## Si(100)-(2×1), with one H on each dimer atom, surface Si atom (bonded to 3 Si, and to C of the adsorbate; 0.6 Å below the adsorbate-free surface's top heavy atom; one of 2 alike) beside intact adsorbed CH2, coverage 0.85 per nm²
r2SCAN+rVV10 results
remark: at best metastable, as a reacted form is lower; a bond of the surface opens
minimum Si–Si bond length: 2.37 Å
largest bonded Si–Si distance: 2.43 Å
Si(surface)-C(adsorbate) bond distance: 1.93 Å